Simulation summary

Compound & Space group & System & Method & Electron work function [eV] \\
\hline
Co5GaY5 (011) surface & Cmcm & outermost layer Co, subsurface Y, Y, YCo2, Y and YCo2 & r2SCAN & 3.00 \\
C16 Zr2Ni & I4/mcm & (211) surface, ending in Ni over Zr & r2SCAN & 3.91 \\
BNiTa (110) surface & Cmcm & outermost layer Ta, subsurface Ni & r2SCAN & 3.98 \\
Ni4ScSn (111) surface & F-43m & outermost layer half a plane of Sn, subsurface Ni & r2SCAN & 4.11 \\
Mo2V5 (001) surface & C2/m & outermost layer half a plane of Mo, subsurface V & r2SCAN & 3.66 \\
BCo4Y (10-10) surface & P6/mmm & outermost layer Y2Co2, subsurface CoB & r2SCAN & 3.69 \\
Ba3InPd3 (001) surface & Cmcm & outermost layer BaPd, subsurface Ba & r2SCAN & 2.55 \\
Co6FeMn (001) surface & Amm2 & outermost layer MnCo3, subsurface FeCo3 & r2SCAN & 4.81 \\
Mo3V2W2 (001) surface & C2/m & outermost layer Mo, subsurface V & r2SCAN & 3.38 \\
FeNi7 (110) surface & Fm-3m & outermost layer half a plane of Ni, subsurface FeNi3 & r2SCAN & 4.51 \\
Nb6Ni16Si7 G phase (111) surface & - & outermost layer 3 Nb, subsurface 3 Ni & r2SCAN & 4.46 \\
LaMg4Rh (100) surface & Pmma & outermost layer half a plane of Mg, subsurface LaMgRh & r2SCAN & 3.20 \\